Calculated properties

r2SCAN meta-GGA gives Cd2Zn4NiMn [P4/mmm] (remark: doubtful: it includes the strain energy of another functional's geometry) a formation energy referenced to the P4/mmm phases of MnNiZn6 and MnNiCd6 of 70.21 meV/atom.